A surface O atom (bonded to Si, and to Ge of the adsorbate; 0.1 Å above the adsorbate-free surface's top heavy atom) beside the adsorbed product of the step O-Ge(OEt)3* + Sb(SiMe3)3 → O-Ge(OEt)2(Sb(SiMe3)2)* + SiMe3(OEt) (earlier: Ge(OEt)4 binds at O-H and loses OEt as EtOH) on SiO2(101) (α-cristobalite, single SiOH: 4.9 nm⁻²) (coverage 0.61 × 10¹⁴ cm⁻²) was studied in r2SCAN on r2SCAN+rVV10 geometries (remark: the product may have lower forms; less sure, as electrons probably drifted into a level that the hole pulls down), where its Bader charge of O (with the core hole, counting its charge) equals -0.84 e.
Within HSE06 hybrid DFT, Al on Zr's site next to Cl on O's site in monoclinic ZrO2 (P21/c) (charge -1, spin 1/2, on the O site with 3 Zr at a mean 2.09 Å, about C1 symmetry, nucleus: Zr with 7 O at 2.07 to 2.27 Å, 3.19 Å from the atom with the most spin) (remark: hardly checked against measurements for such a metal; much of the isotropic part may be the PAW potential's error; the isotropic part is numerically unsure by about 3 MHz; the orbital term is left out, and may be large; the isotropic part lacks core polarization) is found to have an isotropic ⁹¹Zr hyperfine coupling a of 31.6 MHz.
Within r2SCAN+rVV10, one triplet O2 molecule in La2Si2O7 in the amorphous state (most stable site in a single supercell, center 2.81 Å from the nearest unperturbed host atom, shortest guest–host distance d(O–O) = 2.65 Å, static) (remark: a learned potential made the glass; the search can miss sites where the gas takes an electron or reacts) is found to have a harmonic wavenumber of the guest with the glass held still (highest mode) of 1570 cm-1, a harmonic wavenumber of the guest with the glass held still (2nd highest mode) of 160 cm-1, a harmonic wavenumber of the guest with the glass held still (3rd highest mode) of 130 cm-1, a harmonic wavenumber of the guest with the glass held still (4th highest mode) of 110 cm-1, a harmonic wavenumber of the guest with the glass held still (5th highest mode) of 110 cm-1 and a harmonic wavenumber of the guest with the glass held still (6th highest mode) of 50 cm-1.
One impact of a neutral 5 eV Cl atom on initially bare Si(100), with buckled dimers (p(2×2)), after adding 13.5 F per nm² (incident along the normal, aimed at a point 0.1 Å from the highest Si atom, on a line that passes 1.30 Å from F 0.8 Å above the top and 1.50 Å from F 0.6 Å above the top, slab at 0 K, at the moment of the greatest force on the projectile) was studied in PBEsol on r2SCAN geometries (remark: not checked against measurements; one trajectory, not a mean), where its potential energy (relative to the slab at rest and the projectile far away) equals 1.03 eV.
Within RPBE on rescaled r2SCAN geometries, Ar bound to the N vacancy in TaN (P-62m) (remark: not checked against measurements; the small cell strains the interstitial, raising its energy) is found to have a log10 of the vacancies per host atom needed to trap half of the Ar (100 °C) of -26.0, a log10 of the vacancies per host atom needed to trap half of the Ar (400 °C) of -14.7 and a log10 of the vacancies per host atom needed to trap half of the Ar (800 °C) of -9.5.
The band of the antisymmetric N-H stretch of NH2 bonded to Si (one mode per cell) at the reacting site after the step N-H* + Hf(NMe2)4 → N-Hf(NMe2)3* + HNMe2 on β-Si3N4(10-10) with 4.5 NH2 and 4.5 NH per nm² (1.3 nm² cell) was studied in rev-vdW-DF2 (remark: such values missed their lab check in r2SCAN+rVV10; the product may have lower forms), where its harmonic wavenumber equals 3511 cm-1.
Within r2SCAN+rVV10 with HSE06 band edges, a Ti interstitial defect (Ti(i)) in rhombohedral Bi2Te3 (remark: a lower state may be missing; a charge may not be stable; a further charge may be stable; this method missed its lab check) is found to have a highest stable charge of 4 e.
Ge-on-As substitution at the Ga-core perfect 60° dislocation of GaAs (F-43m) (Burgers vector 1/2⟨110⟩, line along ⟨110⟩, glide plane (111), core structure: glide set, with a 5/7 ring and a single period, one defect per 16.0 Å of line) was studied in r2SCAN meta-GGA (remark: this method missed its lab check in Si; includes the potential of a charged line, which depends on the cell), where its binding energy to the dislocation (positive if they attract, charge -1) equals 0.48 eV.
Interstitial P in NbAl3 (I4/mmm) (under 1 bar each of PH3 and H2, if no compound forms) was studied in RPBE on rescaled r2SCAN geometries (remark: not checked against measurements), where its log10 of the solubility in P atoms per host atom (100 °C) equals -52.6, its log10 of the solubility in P atoms per host atom (400 °C) equals -28.7 and its log10 of the solubility in P atoms per host atom (800 °C) equals -17.6.
An Ag interstitial defect (Ag(i)) in γ-InSe (R3m) was studied in HSE06 hybrid DFT (remark: a lower state may be missing; this method missed its lab check), where its highest stable charge equals 1 e and its lowest stable charge equals 0.00 e.
Within ωB97M-V//ωB97X-D3(BJ), the gas-phase protolysis Ru(acac)3 + HCl → Ru(acac)2Cl + Hacac (Hacac: acetylacetone (enol), acac: acetylacetonate) is found to have a Eckart tunneling factor at the highest transition state (100 °C) of 1, a Eckart tunneling factor at the highest transition state (200 °C) of 1, a Eckart tunneling factor at the highest transition state (300 °C) of 1 and a Eckart tunneling factor at the highest transition state (400 °C) of 1.
A neutral S atom on Si's site in H-terminated Si(001)-(2×1) under +1.5% in-plane strain (lateral cell area of 2.44 nm²) was studied in rev-vdW-DF2//r2SCAN+rVV10 (remark: r2SCAN+rVV10 missed its lab check; may include the trapping of the dopant's carrier), where its segregation energy from the ninth atomic layer to the fourth atomic layer (between the dimer rows) (negative if favourable) equals 0.09 eV, its segregation energy from the ninth atomic layer to the fourth atomic layer (under a dimer row) (negative if favourable) equals 0.03 eV, its segregation energy from the ninth atomic layer to the sixth atomic layer (negative if favourable) equals -0.01 eV and its segregation energy from the ninth atomic layer to the top atomic layer, with that site's H gone to the gas as ½ H2 (negative if favourable) equals -1.09 eV.
AlCl3 adsorbed on Al/Cu-terminated θ-CuAl2(101) was studied in detailed balance with unit sticking on RPBE//rev-vdW-DF2 (remark: the same calculation in rev-vdW-DF2 missed its lab check on binding energies), where its log10 of the desorption rate constant in s⁻¹ (200 °C) equals 8.4, its log10 of the desorption rate constant in s⁻¹ (300 °C) equals 9.7 and its log10 of the desorption rate constant in s⁻¹ (400 °C) equals 10.6.
[Fe(CH2N5)(CH3N5)(OH)2(H2O)2] in water (octahedral, sextet, ligand bound by 2 ring N, protonated at ring N; ligand, in any protonation state: 5-aminotetrazolate) was studied in ωB97M-V/SMD//B3LYP-D4 with no outer waters, where its intrinsic atomic orbital charge on Fe equals 1.84 e, its intrinsic atomic orbital charge on the CH2N5 ligand equals -0.80 e, its intrinsic atomic orbital charge on the CH3N5 ligand equals 0.10 e, its mean intrinsic atomic orbital charge per hydroxide ligand equals -0.63 e, its mean intrinsic atomic orbital charge per water ligand equals 0.05 e and its intrinsic atomic orbital charge on the most positive H equals 0.431 e.
Within r2SCAN meta-GGA, the Nb-N pair (Nb(Hf)–N(O)) in monoclinic HfO2 (P2_1/c) (0 charge state, on the oxygen site with 4 hafnium neighbors between 2.14 and 2.25 Å) is found to have a Bader charge of O (mean over 2 atoms 2.2 Å from the defect's centre, the lower in value of 2 sorts there) of -1.33 e, a Bader charge of O (one atom 2.2 Å from the defect's centre, the higher in value of 2 sorts there) of -1.25 e, a Bader charge of O (one atom 2.6 Å from the defect's centre) of -1.25 e, a Bader charge of Hf (mean over 2 atoms 2.7 Å from the defect's centre) of 2.62 e, a Bader charge of O (one atom 2.7 Å from the defect's centre) of -1.32 e and a Bader charge of Hf (one atom 3.0 Å from the defect's centre) of 2.63 e.
Within r2SCAN meta-GGA, the vacancy-P pair (v(N)–P(N)) in GaN (charge 0, Cs symmetry, local vibrational mode: the 3rd highest of 3, in a phonon gap) is found to have a share of the mode's kinetic energy (on the defect's P) of 0.75, a share of the mode's kinetic energy (on a Ga 2.23 Å from the defect's P) of 0.16, a share of the mode's kinetic energy (on a Ga 2.26 Å from the defect's P) of 0.06 and an angle of the motion from the c axis (for the defect's P) of 49 degrees.